HSE06 gives a threefold-coordinated Si atom with one dangling bond and three N neighbours, near the interface between Si3N4 and GaN(1-100) (5.0 Å into the amorphous Si3N4 from interface 2, Fermi level at the VBM of GaN, against H2 molecules) (remark: one site in one model; not checked against measurements) a formation energy relative to the H-passivated site (q = +1) of -2.10 eV, a formation energy relative to the H-passivated site (q = 0) of 1.49 eV and a formation energy relative to the H-passivated site (q = -1) of 4.90 eV.